DFT results

Q: What does DFT (r2SCAN) give for Cu₃S₂TaTe₂ in Cmm2?
A: The ΔEf is -0.5 eV/atom.

Task: estimate the r2SCAN+rVV10 result for Al₃InTe₄ in P6₃mc.
Answer: ΔEf -0.4 eV/atom

Q: What does DFT (r2SCAN) give for AgCdInS₃ in Cc?
A: The ΔEf is -0.6 eV/atom.

Task: estimate the r2SCAN+rVV10 result for Hg₁₁Tl in P6/mmm.
Answer: ΔEf 0.0 eV/atom